DFT results

We ran r2SCAN on HSE06 geometries on Ta on Hf's site in monoclinic HfO2 (P21/c) (charge -1, spin 1, about C1 symmetry, nucleus: Ta with 7 O at 2.10 to 2.26 Å, part of the defect and with the most spin) (remark: transition-metal guests' couplings missed their lab check; the orbital term is left out, and may be large; the isotropic part lacks core polarization; in a test radical the isotropic part was over 25% off the all-electron value) and found that its ¹⁸¹Ta anisotropic hyperfine parameter b (A∥ = a + 2b) is 16.5 MHz.
When Si-site Ta (TaSi) in β-silicon nitride (P6₃/m) (charge 0, spin 1/2, about Cs symmetry, nucleus: Ta with 5 N at 1.94 to 2.73 Å, part of the defect and with the most spin) is calculated with PBEsol on HSE06 geometries (remark: transition-metal guests' couplings missed their lab check; the orbital term is left out, and may be large; the isotropic part lacks core polarization), the ¹⁸¹Ta anisotropic hyperfine parameter b (A∥ = a + 2b) is 63.6 MHz.
We ran r2SCAN on HSE06 geometries on a Ta interstitial (Taᵢ) in Si (silicon) (charge +1, spin 1, about C3v symmetry, nucleus: Ta with 10 Si at 2.44 to 2.81 Å, part of the defect and with the most spin) (remark: transition-metal guests' couplings missed their lab check; the ground state is unsure; sensitive to the k-mesh; the orbital term is left out, and may be large; the isotropic part lacks core polarization; in a test radical the isotropic part was over 25% off the all-electron value) and found that its ¹⁸¹Ta anisotropic hyperfine parameter b (A∥ = a + 2b) is -8.26 MHz.